First-principles data

Formula & Space group & Case & Theory & Net moment [μB/atom] \\
\hline
rhombohedral Ga1 O3 Ru1 & R-3 & - & HSE06 & 0.20 \\
ScMn2Ga4 & I4/mmm & - & HISS & 1.10 \\
cubic Mn1 O8 Zn6 & Fm-3m & - & vdW-DF2 & 0.20 \\
monoclinic Co1 Fe3 Mn2 & C2/m & +0.8% isotropic strain within the (001) plane & HSEsol & 2.90 \\